Calculations on O-vacancy-assisted migration of O-site N in zircon-type HfSiO4 (q = -1) with RPA+ on r2SCAN's orbitals (remark: At the highest saddle the closed shell isn't the lowest electronic state; this method missed its lab check) yield a migration barrier (along [0 1 0]) of 4.07 eV.
With r2SCAN+U+rVV10, we obtain for trigonal Ti3SBr7 (P3m1) a formation energy of -1.4 eV per atom.
Calculations on the neutral V_Mn defect in tetragonal Mn2LaGe2 (I4/mmm) (Mn-rich) with r2SCAN meta-GGA yield a unrelaxed formation energy of 1.45 eV and a change of net moment of 4.3 μB.
With r2SCAN+rVV10, we obtain for NbTe2 (C2/m) an exfoliation energy of 28.5 meV/Å², an exfoliation energy of 113 meV/atom, a layer states at Fermi level of 0.53 per eV per atom, a layer work function of 4.98 eV and a layer thickness between outermost nuclei of 4.08 Å.
With r2SCAN meta-GGA, we obtain for orthorhombic ZrSrO3 (Cmcm) an energy above hull of 7 meV/atom, a cohesive energy of 6.79 eV/atom and a density of 5.41 g/cm³. Experiment gives ZrSrO3 (Pnma) a density of 5.48 g/cm³.
With HSE06 hybrid DFT, we obtain for monoclinic La2NI2Br (C2/m) a theoretical layer band gap of 2.67 eV.
With r2SCAN with HSE06 band edges, we obtain for N on O's site in hexagonal BaAl2O4 (P63) (site 6c at 0.18 0.68 0.74) (remark: further charges may be stable) a transition level above valence band (+3/+2) of 0.01 eV, a transition level below conduction band (+3/+2) of 5.80 eV, a transition level above valence band (+2/0) of 1.07 eV, a transition level below conduction band (+2/0) of 4.73 eV, a transition level above valence band (0/-1) of 2.92 eV and a transition level below conduction band (0/-1) of 2.89 eV.
With HSE06 hybrid DFT, we obtain for a random alloy of ZnSn0.375Si0.625As2 (I-42d) a theoretical band gap of 1.5 eV.
With r2SCAN meta-GGA, we obtain for a Mg_Si-V_C pair in 4H-SiC (P63mc) a transition level above valence band (+1/0) of 0.07 eV, a transition level above valence band (0/-1) of 1.83 eV and a transition level above valence band (-1/-2) of 2.51 eV.
With r2SCAN meta-GGA, we obtain for the (01-12) surface of LaYPt2Ga2 (P-3m1) (ending in Pt over Ga) a surface energy of 1.1 J/m².
With r2SCAN+rVV10 with HSE06 band edges, we obtain for the V_Cd defect in monoclinic ZnCdTe2 (Cm) (site 2a at 0.24 0 0.91, in the growth that favours it most) (remark: further charges may be stable) a formation energy with Fermi level at valence band top (charge +3) of 2.22 eV, a formation energy with Fermi level at valence band top (charge +2) of 1.80 eV, a formation energy with Fermi level at valence band top (charge 0) of 1.59 eV, a formation energy with Fermi level at valence band top (charge -1) of 1.74 eV and a formation energy with Fermi level at valence band top (charge -2) of 2.47 eV.
Calculations on Se vacancy in Sr5SeS4 (C2/m) with r2SCAN+rVV10 with HSE06 band edges (remark: further charges may be stable) yield a unpaired electrons (charge +2) of 0.00, a unpaired electrons (charge +1) of 1 and a unpaired electrons (charge 0) of 0.00.